Simulation summary

At the r2SCAN meta-GGA level, hafnium oxide (HfO₂) (R-3, #148) shows a magnetic moment of 0.00 μB/atom.
According to r2SCAN meta-GGA, lithium lanthanum antimonide (Li₆LaSb₃) (R-3m, #166) has a volume of 21.0 Å³/atom.
According to the study of a defect (r²SCAN+rVV10, against HSE06's band edges), H at an interstitial site in CuHgBeGaTe₄ (I-4, #82) has a defect's formation energy in mid-gap, under the growth that favours it of 1.91 eV.
According to r²SCAN+rVV10, a neutral O vacancy in barium silver oxide (Ba₂AgO₃) (Immm, #71) has a change of the net moment by a vacancy of 0.00 μB.
According to DFT-LDA, lithium praseodymium aluminum oxide (Li₂PrAlO₄) (I-42m, #121) has a volume of 10.5 Å³/atom.
According to r²SCAN+rVV10, bismuth aluminum oxide (BiAlO₃) (P2₁/c, #14) has a magnetic moment of 0.00 μB/atom.
According to r2SCAN meta-GGA, copper vanadium oxide (CuV₂O₆) (P-1, #2) has a formation energy of -2.10 eV/atom.
At the r2SCAN meta-GGA level, V₃ON₃ (I-4, #82) (NM calculation) shows a formation energy of -1.41 eV/atom.
According to r2SCAN meta-GGA, FeAl2Te (P4/nmm) has a volume of 20.0 Å³/atom.
According to r²SCAN+rVV10, Mg₂SnSiP₄ (I-4, #82) has a shear modulus of 33 GPa and a Young's modulus of 85 GPa.
According to r2SCAN meta-GGA, the (001) surface of Ag₇MgAl₇TcF₃₂ (P1, #1) has a surface energy of 0.41 J/m2.
At the r2SCAN meta-GGA level, ZrPt₅Al intermetallic (C2/m, #12) shows a formation energy of -0.99 eV/atom.